Simulation summary

- cubic ordered Ga0.875Al0.125As (space group F-43m, #216), Al-site Sb, an ordered alloy: r2SCAN net atomic charge of Sb from Bader analysis, defect charge state +2 0.58 e, net atomic charge of Sb from Bader analysis, defect charge state +1 0.58 e, net atomic charge of Sb from Bader analysis, defect charge state 0 0.58 e